- Gd3In (space group Pm-3m, No. 221): GGA-PBE energy of formation -0.31 eV per atom
- Cs2NaAlP2 (space group Ibam, No. 72): r²SCAN energy of formation -0.70 eV per atom